| Compound | Symmetry | Case | Method | Mean distance to the nearest neighbour [Å] | Distance between the film's outermost nuclei [Å] | Shortest distance between two atoms [Å] |
|---|---|---|---|---|---|---|
| (112̄0)-oriented BiLi₂NbO₆ surface | R3̄, no. 148 | 7.8 Å slab | PBEsol | 1.934 | 7.124 | 1.766 |